Simulation summary

[binary-encounter-Bethe (BEB) theory on G0W0 levels//ωB97X-D3(BJ)] gaseous GaMe(SMe), name: (methanethiolato)(methyl)gallium (remark: not checked against measurements): electron energy at the peak of the ionization cross section = 66 eV
[ωB97M-V/SMD//B3LYP-D4] second transition state in the aqueous cleavage of the Si-O bond of SiF-O at a corner of the prism Si6O9, on the edge between its two triangles, whose other corners bear H (a cluster model of SiO2) by F⁻, 3 further explicit waters, etchant at 1 mol/L, associative path; at this point: Si-O forms: Si-O Wiberg bond order (bond to the leaving group) = 0.63, intrinsic atomic orbital charge on the central Si = 1.94 e, intrinsic atomic orbital charge on the leaving O = -1.01 e, Si-O Wiberg bond order (forming bond) = 0.05
[harmonic transition-state theory on RPBE//rev-vdW-DF2] reaction Mo(N(CH3)2)4* + O* → Mo(CH3NCH2)(N(CH3)2)3* + OH* on Mo(321) precovered with 10.8 O per nm², surface cell area 1.67 nm² (remark: the layer rearranges into a higher form than its reference, and a lower one may exist; may be too fast, as any rise to the separated fragments isn't counted): log10 of the forward rate constant in s⁻¹ (200 °C, per site at unit coverages) = 1.3, log10 of the forward rate constant in s⁻¹ (300 °C, per site at unit coverages) = 3.3, log10 of the forward rate constant in s⁻¹ (400 °C, per site at unit coverages) = 4.8
[DD-r2SCAN] m-zirconium(IV) oxide, titanium at the zirconium position complexed with the oxygen self-interstitial, charge-state-specific ground-state geometry (remark: not checked against measurements): lowest principal value of the elastic dipole (positive if it expands the crystal) (charge 0) = -10.8 eV, middle principal value of the elastic dipole (positive if it expands the crystal) (charge 0) = 2.8 eV, highest principal value of the elastic dipole (positive if it expands the crystal) (charge 0) = 7.9 eV
[rev-vdW-DF2] In adatom on clean wz-ZnO(10-10), single-adatom limit (remark: the same calculation in r2SCAN+rVV10 missed its lab check on barriers): hopping diffusion barrier in the easiest direction = 0.295 eV, hopping diffusion barrier in the second easiest direction = 1.134 eV
[DFT (r2SCAN)] trinickel aluminide [Pm-3m, #221], one N atom captured by the Al monovacancy, N coordinated to 5 Ni, one Ni atom shifted from its own site onto the Al sublattice (remark: run without spin, though r2SCAN would give the crystal moments): shortest N-Ni distance = 1.80 Å, distance of N from the nearest ideal Ni site (a vacated one) = 1.74 Å
[r2SCAN+rVV10] one N2 molecule on free-standing monolayer h-BN with a triangular 16-atom hole (ten B and six N) whose 12 rim atoms are replaced by O, the relaxed defect's two sides differ, and one is called the upper, in its physisorption well on the way in from above: largest displacement of an atom of the sheet = 0.04 Å, net spin moment = 0.00 μB
[PBEsol on HSE06 geometries] wurtzite AlN [P63mc], Zr on Al's site next to Zr on Al's site, charge +1, spin 1/2, about Cs symmetry, nucleus: Al with 4 N at 1.85 to 1.90 Å, 3.25 Å from the atom with the most spin: quadrupole coupling eQVzz/h of ²⁷Al = -3.56 MHz, net spin on the atom (in its Voronoi cell) = 0.007 electrons
[PBE0-D3(BJ) on r2SCAN+rVV10 geometries] Si40O40N18C10H14 model of amorphous SiOCN with 11 at.% hydrogen, reaction Si-N + H2S → Si-SH + H-N of one molecule with one Si-N bond, for a single 1.75 Å bond selected for a low-lying final state, target Si attached to 2 O and 2 N, leaving N 3-fold coordinated by Si at 125° and 126° to the bond (remark: barely checked against measurements; the glass is a bond-switching model; probably about 0.2 eV too low, to judge by coupled cluster on molecules): transition-state energy (relative to the free gas and the empty glass) = 0.94 eV, activation barrier (from the molecule's lowest state beside the bond) = 1.57 eV
[RPBE//r2SCAN+rVV10] Ga2O3(010) (β phase) with a hydroxylated surface of 5.8 terminal and 5.8 bridging OH per square nanometre, etch step *Ga + *OH + HF(g) + H2O(g) → *Ga-F + H2O(g) + H2O(g) (HF turning OH into H2O, with H2O as the proton's relay), 1.37 nm² surface cell (remark: not checked against measurements; a better way to the gas may need less): desorption energy of both gaseous products = 0.95 eV
[RPBE] boron at the coincidence-lattice interface of copper (111) with the tantalum-terminated (0001) face of WC-type TaN, one solute per 0.66 nm² of interface, lattice-matched at 4:3 surface cells with a 30° twist, mismatch strain of -0.6% and -0.6% taken up by TaN (remark: the same calculation in r2SCAN missed its lab check; an idealized interface, with no sites tried inside the TaN; the conductor would break within itself first): Rice-Wang change in the work of separation per solute atom (negative if embrittling) (solute on the Cu fracture surface) = 1.20 eV
[r2SCAN with HSE06 band edges] ordered ZnSe0.25S0.75 [P-43m, #215], carbon at the selenium position, ordered alloy: zero phonon line (hole capture at charge -2) = 1.79 eV, relaxation energy (hole capture at charge -2) = 0.50 eV, mean phonon energy (hole capture at charge -2) = 31 meV, lower bound on the Huang Rhys factor (hole capture at charge -2) = 15.9, classical barrier to nonradiative capture (hole capture at charge -2) = 0.84 eV, emission width at 300 K (hole capture at charge -2) = 0.40 eV